{"formula": "LiPdH", "sg": "P4/mmm", "case": "neutral O interstitial, 48-atom cell, from the pure elements", "xc": "DFT (PBEsol)", "ΔE_f [eV]": -2.30}
{"formula": "InGa4N2As3", "sg": "R3m, #160", "case": "(11-20) facet, 5.6-Å-thick slab", "xc": "N12", "remark": "doubtful: the cell's symmetry or starting geometry may have kept it from a lower structure", "calculated direct band gap [eV]": 0.648}
{"formula": "W2Mo2S5Te3", "sg": "P3m1", "case": "neutral W vacancy (next to 3 S and 3 Te), 48-atom cell, from the pure elements", "xc": "r²SCAN+rVV10", "ΔE_f [eV]": 3.27}
{"formula": "Hf6In2N", "sg": "P-3m1, #164", "case": "(0001) facet, 10.2-Å-thick slab", "xc": "rev-vdW-DF2", "E_vac − E_F [eV]": 4.68}
{"formula": "SrH2S2", "sg": "P-3m1, #164", "case": "nanosheet, 4-layer", "xc": "BEEF-vdW", "electron affinity [eV]": 1.88}
{"formula": "Sn2Te5", "sg": "C2/m", "case": "(100) surface, 11.7 Å film", "xc": "hybrid DFT (HSE06)", "average nearest-neighbor distance [Å]": 2.837, "film thickness (nucleus to nucleus) [Å]": 9.127, "minimum nearest-neighbour distance [Å]": 2.788}
{"formula": "ordered PbS0.125Se0.875", "sg": "Pmmm, #47", "case": "neutral antisite S on the Se sublattice (site 3 of 4), 32 atoms per supercell", "xc": "DFT (r2SCAN)", "calculated widest band gap in the vicinity of the Fermi level [eV]": 0.644, "calculated HOMO-LUMO gap [eV]": 0.644}
{"formula": "Nb3Au2", "sg": "I4/mmm, #139", "case": "Ir incorporated on the Au sublattice, 25% Ir-doped", "xc": "DFT (r2SCAN)", "lattice parameter along the a axis [Å]": 3.379, "unit-cell edge length c [Å]": 15.31, "average distance from the dopant site to its 14 nearest neighbors [Å]": 3.020, "per-atom volume change ΔV/V_0 [%]": -1.164}
{"formula": "Au3Al2", "sg": "Pnma", "case": "(100) surface, 17.9 Å film", "xc": "DFT (PBEsol)", "calculated E_gap [eV]": 0.00}
{"formula": "YAgSe2", "sg": "P-421m, #113", "case": "(0 0 1) facet, 8.6-Å-thick slab", "xc": "DFT (PBEsol)", "VBM depth below vacuum [eV]": 5.61}
{"formula": "RuNi2Cu2Al5", "sg": "P4/mmm", "case": "(110) surface, 6.3 Å film", "xc": "PET-OMat-S (machine-learned potential)", "surface energy γ [J m-2]": 1.47}
{"formula": "Ga2Al3O8", "sg": "C2/m, #12", "case": "(1 0 0) facet, 13.5-Å-thick slab", "xc": "hybrid DFT (HSE06)", "remark": "doubtful: it includes the strain energy of another functional's geometry", "surface energy γ [J m-2]": 1.06}